{"formula": "Y3InO", "sg": "#194", "case": "point defect H_i⁰, 30-atom supercell", "xc": "DFT (PBEsol)", "density of states within about 0.4 eV of the Fermi level [states/eV per atom]": 0.740}
{"formula": "Mn8Fe3NiAs4", "sg": "#215", "xc": "DFT (PBEsol)", "remark": "doubtful", "density of states within about 0.4 eV of the Fermi level [states/eV per atom]": 0.821, "spin polarisation near the Fermi level [%]": 52.45, "largest spin moment on one atom [μB]": 2.700, "energy of mixing from Mn2FeAs and Mn2NiAs in the F-43m structure [meV/atom]": 0.301}